Calculated properties

We ran HSE06 ΔSCF on r2SCAN+rVV10 geometries on a surface Hf atom (bonded to 5 O, and to Cl of the adsorbate; 0.9 Å below the adsorbate-free surface's top heavy atom) beside intact adsorbed Si2Cl6 on clean monoclinic HfO2(001) slab (surface concentration Γ = 0.95 nm⁻²) (remark: its lab check passed, but had no case like this; the surface is metastable, as it has a lower form; its calibration, in a metal, may not carry over; at best metastable, as a reacted form is lower; less sure for a transition metal in a compound) and found that its E_B(Hf 4f7/2) (adsorbate-free surface E_vac = 0, calibrated to one experimental line) is 22.28 eV.